With r2SCAN meta-GGA, we obtain for VFeAs2 (Pmc21) a net magnetic moment of 0.00 μB per atom. With r2SCAN+D4, we obtain for TeSe2 (#10) a formation energy of 0.03 eV per atom. Calculations on cesium silicofluoride (Cs2SiF6) (#225) with the Bethe-Salpeter equation (on r2SCAN's bands) yield a binding energy of the lowest singlet exciton by the Bethe-Salpeter equation of 1.707 eV, a height of the first bright exciton above the lowest singlet of 460 meV, a total oscillator strength of the first bright exciton of 7.74 per nm³, a best-polarised oscillator strength of the first bright exciton of 7.7 per nm³ and a height of the lowest singlet exciton above the lowest triplet of 212.6 meV. Calculations on Hf5Si3C (#193) with r2SCAN meta-GGA yield a formation energy of -0.87 eV per atom. Calculations on InNbO4 (P2/c) with DD-r2SCANH with spin-orbit coupling yield an excess of the least direct gap over the band gap by DD-r2SCANH of 0.13 eV. Calculations on the potassium mercury chloride KHg2Cl3 (#129) with r2SCAN+rVV10 yield a formation energy of -1.17 eV per atom. Calculations on the cesium scandium chloride CsScCl3 (#194) with r2SCAN+rVV10 yield a size of the spin polarisation at Fermi level of 45 %. Calculations on the calcium magnesium nitride CaMg5N4 (#164) with r2SCAN meta-GGA yield a volume of 12.2 Å³ per atom. With r2SCAN meta-GGA, we obtain for the scandium cobalt phosphide ScCoP (#62) (no spin) a calculated band gap of 0.00 eV. With r2SCAN meta-GGA, we obtain for LiCaLaF6 (P3) a calculated band gap of 7.46 eV. Calculations on LiCoSeCl (I212121) with r2SCAN meta-GGA yield a formation energy of -0.98 eV per atom. Calculations on BPO4 (I-43d) with r2SCAN meta-GGA yield a calculated least direct gap of 7.53 eV.